Simulation summary

Task: estimate the DFT-r2SCAN result for Zr2TiNi3PdAs4 in Pm.
Answer: worst-axis resistivity scaling figure of merit ρ0 × λ 211 ×10⁻¹⁶ Ω m²

Q: What does DFT-r2SCAN give for SrPd12B6 in R-3m?
A: The worst-axis resistivity scaling figure of merit ρ0 × λ is 18.8 ×10⁻¹⁶ Ω m².

Task: estimate the DFT-r2SCAN result for Zr6Ru5Al7 in P6_3/mcm.
Answer: worst-axis resistivity scaling figure of merit ρ0 × λ 38.0 ×10⁻¹⁶ Ω m²

Task: estimate the DFT-r2SCAN result for YZr2Rh in Immm.
Answer: worst-axis resistivity scaling figure of merit ρ0 × λ 18.1 ×10⁻¹⁶ Ω m²